DFT results

Q: What does hybrid DFT (HSE06) give for the Ba_Hf-C_O associate in monoclinic hafnium oxide (charge +1, spin 1/2, on the O site with 3 Hf at a mean 2.08 Å, about C1 symmetry, nucleus: O with 1 C at 1.40 Å and 3 Hf at 2.23 to 2.40 Å, 1.4 Å from the atom with the most spin) (remark: this charge is never the stable one)?
A: The principal ¹⁷O hyperfine value (smallest in size) is 0.79 MHz, the principal ¹⁷O hyperfine value (middle in size) is -0.80 MHz, the principal ¹⁷O hyperfine value (largest in size) is -53.8 MHz and the core-polarization part of the isotropic ¹⁷O hyperfine coupling is 13.0 MHz.

Task: estimate the hybrid DFT (HSE06) result for the Mg_Zr-Va_O associate in baddeleyite (zirconia) (charge +1, spin 1/2, on the O site with 3 Zr at a mean 2.09 Å, about C1 symmetry, nucleus: O with 2 Zr at 2.01 to 2.12 Å and 1 Mg at 2.12 Å, 2.57 Å from the atom with the most spin) (remark: this charge is never the stable one).
Answer: principal ¹⁷O hyperfine value (smallest in size) -5.37 MHz, principal ¹⁷O hyperfine value (middle in size) -5.72 MHz, principal ¹⁷O hyperfine value (largest in size) -42.8 MHz and core-polarization part of the isotropic ¹⁷O hyperfine coupling 10.3 MHz

Task: estimate the hybrid DFT (HSE06) result for Ir on Al's site in alpha-Al2O3 (R-3c) (charge +2, spin 1, about C1 symmetry, nucleus: O with 1 Ir at 1.87 Å and 3 Al at 1.92 to 2.12 Å, 1.87 Å from the atom with the most spin).
Answer: principal ¹⁷O hyperfine value (smallest in size) 11.7 MHz, principal ¹⁷O hyperfine value (middle in size) -14.4 MHz, principal ¹⁷O hyperfine value (largest in size) -28.7 MHz and core-polarization part of the isotropic ¹⁷O hyperfine coupling 17.3 MHz

Q: What does hybrid DFT (HSE06) give for the Ta_Hf defect in HZO (Pc) (polar orthorhombic phase, Hf and Zr in alternate (001) planes, charge -1, spin 1, about C1 symmetry, nucleus: O with 2 Zr at 2.03 to 2.17 Å and 1 Hf at 2.10 Å, 3.57 Å from the atom with the most spin)?
A: The principal ¹⁷O hyperfine value (smallest in size) is -4.28 MHz, the principal ¹⁷O hyperfine value (middle in size) is -4.42 MHz, the principal ¹⁷O hyperfine value (largest in size) is -7.54 MHz and the core-polarization part of the isotropic ¹⁷O hyperfine coupling is 0.65 MHz.